Computed values

* Mo(110), with half a layer of O in threefold hollows (2×1), C atom (in CH3; bonded to 3 H, and to 3 Mo of the surface) of reacted AlMe2(OiPr) (split into C4H10AlO (on Mo and O) and CH3 (on Mo)), coverage 0.89 per nm²: RPBE ΔSCF on r²SCAN+rVV10 geometries (remark: not checked against measurements; other products may be lower) core-level C 1s binding-energy shift (relative to C bonded to 3 H and Al in gaseous AlMe2(OiPr), after adding the adsorbate-free surface's work function) -0.80 eV
* Ru(0001), with a quarter layer of O in hcp hollows (2×2), C atom (bonded to 3 H and C) of intact adsorbed EtSH, coverage 0.99 per nm²: RPBE ΔSCF on r²SCAN+rVV10 geometries (remark: not checked against measurements) core-level C 1s binding-energy shift (relative to C bonded to 3 H and C in gaseous EtSH, after adding the adsorbate-free surface's work function) -1.04 eV
* a-SiO2 with OH coverage of 4.1 nm⁻², C atom (in a molecule with no bond to the surface; bonded to 3 H and O; one of 3 alike) of intact adsorbed Si(nPr)(OMe)3, coverage = 0.69/nm2: HSE06 ΔSCF on r²SCAN+rVV10 geometries (remark: not checked against measurements; one small patch, and a learned potential made the glass; the surface is metastable, as it has a lower form) core-level C 1s binding-energy shift (relative to C bonded to 3 H and O in gaseous Si(nPr)(OMe)3) -0.16 eV
* hydroxyl-covered (0001) face of alpha-Al2O3 bearing 15.3 bridged OH groups per square nanometre, C atom (in C6H6N; bonded to H and 2 C; one of 5 alike) of the adsorbed product of the step OH* + aniline → NHPh* + H2O, coverage = 0.73/nm2: HSE06 ΔSCF on r²SCAN+rVV10 geometries (remark: not checked against measurements; the product may have lower forms) core-level C 1s binding-energy shift (relative to C bonded to H and 2 C in gaseous aniline, 1.39 and 1.40 Å from its heavy neighbours) -1.49 eV
* bare monoclinic HfO2(001), C atom (in CH3; bonded to 3 H, and to Hf of the surface) of reacted AlMe3 (split into C2H6Al (on Hf and O) and CH3 (on Hf)), coverage 0.95 per nm²: HSE06 ΔSCF on r²SCAN+rVV10 geometries (remark: not checked against measurements; the surface is metastable, as it has a lower form; other products may be lower) core-level C 1s binding-energy shift (relative to C bonded to 3 H and Al in gaseous AlMe3) -1.18 eV
* SiO2 on the polar faces of 4H-SiC (model 4), C atom (bonded to 1 C at 1.53 Å and 3 Si at 1.92 to 2.03 Å; 0.8 Å from the defect's centre; 1.3 Å into the 4H-SiC from the interface at the Si face (0001) of 4H-SiC) at a regular C-C bond (charge +2; 1.2 Å into the 4H-SiC from the interface at the Si face (0001) of 4H-SiC) in a stack: r²SCAN ΔSCF on HSE06 geometries (remark: atoms' shifts narrowly missed their lab check; one small model of the interface; a bond of the stack has broken; a final state kept from drawing electrons into an empty level) core-level C 1s binding-energy shift (relative to the mean line inside the 4H-SiC without the defect) 2.24 eV
* pristine NiAl (110) facet, C atom (bonded to 2 O and C) of intact adsorbed acetic acid, coverage = 1.08/nm2: r²SCAN ΔSCF on r²SCAN+rVV10 geometries (remark: not checked against measurements; at best metastable, as a reacted form is lower) core-level C 1s binding-energy shift (relative to C bonded to 2 O and C in gaseous AcOH, after adding the adsorbate-free surface's work function) -2.58 eV, initial-state part of the C 1s shift (relative to C bonded to 2 O and C in gaseous AcOH, after adding the adsorbate-free surface's work function) 2.10 eV, final-state (screening) part of the C 1s shift (relative to C bonded to 2 O and C in gaseous AcOH, after adding the adsorbate-free surface's work function) -4.68 eV
* NH2- and NH-covered beta-phase Si3N4(0001) (6.0 and 6.0 per nm², respectively), C atom (bonded to H and 2 C; one of 3 alike) of intact adsorbed MgCp2, coverage = 0.67/nm2: PBEsol ΔSCF on r²SCAN+rVV10 geometries (remark: not checked against measurements; partly dissociated, with a bond stretched by over 18%) core-level C 1s binding-energy shift (relative to C bonded to H, 2 C and Mg in gaseous MgCp2) -2.45 eV